First-principles data

GGA-PBEsol gives Bi3Th5 (P6_3/mcm, #193) an E_f of -0.45 eV/atom.

GGA-PBE predicts that a face-centered cubic Rh(111) slab (4.4 Å film) has a DOS(E_F) of 1.887 states/eV per atom.